We ran PET-OMat-S (machine-learned potential) on the strontium tantalum oxide SrTa2O6 in No. 162 and found that its energy relative to the P4/mmm structure is -6.91 meV/atom.